Computed values

CdPdY (space group P-62m) by PET-MAD-S 1.6 (machine-learned potential) -> Voigt–Reuss–Hill shear modulus 24.16 GPa, Hill-averaged Young's modulus 65.66 GPa, C11 108.6 GPa, C12 65.52 GPa, C13 68.11 GPa, C33 84.28 GPa
primitive tetragonal Rh4YB4, N-for-B substitution, on 1 of 16 sublattice sites by r2SCAN -> lattice parameter along the a axis 5.339 angstrom, c lattice constant 7.392 angstrom, ⟨dNN⟩ at the dopant site 1.397 angstrom, relative change in mean atomic volume 0.817 %
Ga5AgCa6 (space group Cmmm), (1 0 0) face, thickness t = 7.7 Å by MACE-MPA-0 (machine-learned potential) (remark: doubtful: the cells may differ in a second way, such as a distortion that only some of them made, so their differences needn't come from the stated change) -> surface energy per unit area 0.6 J m⁻²
Sn4Ir4In2Ca, film with its surfaces parallel to the (001) planes, thickness t ≈ 14 Å (ordered-cell indices), Ga substitution at the outermost Sn sites by HSE06 -> density of states N(E) averaged over approximately EF ± 0.2 eV 0.287 states/eV per atom
Ta2MoN3 (space group P-6m2) by PET-OMat-S (machine-learned potential) (remark: without LO-TO splitting) -> highest phonon wavenumber at q = 0 (without LO–TO splitting) 584 cm⁻¹
Mo5Ge3 (space group C2/c), Zn substituting for Ge (next to 10 Mo), 1 in 12 by LDA -> density of states N(E) averaged over approximately EF ± 0.4 eV 0.613 states/eV per atom
Rh2Cd5 (space group Pbam) by HSE06 -> density of states N(E) averaged over approximately EF ± 0.4 eV 0.310 states/eV per atom
VTiHfSi2Ge (space group Pmmn) by PET-OMat-S (machine-learned potential) -> average volume per atom 16 Å3/atom
Hg2STe (space group I-42d) by r2SCAN+SOC (remark: doubtful: it includes the strain energy of another functional's geometry) -> E_form -0.2 eV/atom
Bi2Sb3GaTe9 (space group Cm), 2D sheet, 1 layer thick by N12 (remark: doubtful: it includes the strain energy of another functional's geometry) -> E_form -0.2 eV/atom
magnesium silicide (space group Pnma), (0 1 0) face, thickness t = 6.3 Å by HSE06 -> density of states N(E) averaged over approximately EF ± 0.2 eV 0.194 states/eV per atom
InGa4P3NSb (space group Cm) by PBEsol (remark: doubtful: the cell and its end members may not have kept one structure) -> mixing energy relative to InGa4P4Sb and InGa4N4Sb in the Imm2 structure 73.80 meV/atom
ThSb (space group Pm-3m), (110) surface, 16.2 Å film by PBEsol -> surface energy per unit area 0.9 J m⁻²
Heusler SnPd2Mn by r2SCAN+rVV10 -> computed bandgap energy 0.0 eV
ScGdGe (space group I4/mmm), (1 0 0) face, thickness t = 8.4 Å by PBEsol -> net magnetization 2.7 μB per atom
Sc4Y5Mg (space group P4/mmm), (1 1 0) face, thickness t = 9.7 Å by WC -> density of states N(E) averaged over approximately EF ± 0.2 eV 1.939 states/eV per atom
NiPtRh2 (space group P4/mmm) by r2SCAN+rVV10 -> density of states N(E) averaged over approximately EF ± 0.4 eV 1.136 states/eV per atom, DOS spin polarization near EF -33.82 %, maximum spin magnetic moment on a single atom 1.022 Bohr magnetons
ordered Sn0.5Ge0.5In2Se4 (space group R3m), neutral In vacancy (4-fold site), relative to the pure elements, supercell of 28 atoms by PBEsol -> E_form 0.4 eV
RuAgCo (space group P2/m) by MACE-MPA-0 (machine-learned potential) -> average volume per atom 14 Å3/atom
AuAg5 (space group P-62m) by EAM (force field) -> average volume per atom 17 Å3/atom
TaMo3Ge4Si4 (space group Pm), neutral C interstitial, 24-atom cell, from the pure elements by TM (remark: doubtful: it includes the strain energy of another functional's geometry) -> E_form 2.6 eV
CaMo6S8 (space group R-3), Se substituting for S (next to 1 Ca and 3 Mo), 1 in 16 by PBEsol -> density of states N(E) averaged over approximately EF ± 0.4 eV 0.521 states/eV per atom
Nb3SeS (space group Cmcm) by MS-B86bl -> density of states N(E) averaged over approximately EF ± 0.4 eV 0.516 states/eV per atom
AgPtLa2Mg4 (space group Amm2), (0 1 0) face, thickness t = 4.4 Å by PET-OMat-S (machine-learned potential) -> surface energy per unit area 0.8 J m⁻²